r2SCAN+rVV10 gives the reaction CH(CH3)2* → H* + C3H6(g) (β-hydride elimination; the group's β H atom goes to a surface Si atom that is two bonds from its site) at the two atoms of one dimer (Si-CH(CH3)2 and Si-H) on otherwise clean silicon (001)-(2×1) surface (periodic surface cell, 2.36 nm²) (remark: not checked against measurements; a state with two lone dangling bonds may have a lower, spin-polarized form) an activation barrier of 1.77 eV, a reverse barrier (from the adsorbed products) of 0.74 eV and an overall barrier (largest rise from any state to a later one, desorption included) of 1.79 eV.
HSE06-D3(BJ)//r2SCAN+rVV10 with a CCSD(T) cluster correction predicts that the etch step (*O)3SiF + COF2(g) → (*O)2SiF2 + *OCOF (COF2 breaking the Si-O back bond) on amorphous SiO$_2$ surface with a coverage of 4.1 OH/nm² (Si site with initial bond lengths Si-F 1.58 Å and Si-O 1.60, 1.61, 1.63 Å, breaking the 1.63 Å bond, 1.45 nm² cell) (remark: r2SCAN+rVV10 missed its lab check on barriers; one patch of a glass that a learned potential made; one site of one small amorphous model; the reference surface relaxed to a lower form; the surface is metastable, as it has a lower form) has an activation barrier (from the adsorbed state) of 2.17 eV, a transition-state energy (relative to the separated reactants) of 1.75 eV, a reverse barrier of 3.45 eV and an overall barrier (largest rise from any state to a later one) of 2.17 eV.